DFT results

Q: What does HSE06 hybrid DFT give for Sn2PtSe6 in C2/m, No. 12 (+1% (001) biaxial strain)?
A: The calculated energy band gap is 1.00 eV.

Task: estimate the r2SCAN meta-GGA result for GaAl7N2As6 in Pm.
Answer: formation energy per atom -0.56 eV per atom

Task: estimate the MS1 result for RuAuP in F-43m, No. 216.
Answer: formation energy per atom 0.07 eV per atom

Task: estimate the DFT (PBEsol) result for Bi3TiAl2O9 in P-3m1 (remark: doubtful: the cells may be in different spin or electronic states, so their differences needn't come from the stated change).
Answer: D(E) averaged from about 0.4 eV below to about 0.4 eV above E_F 0.258 states/eV per atom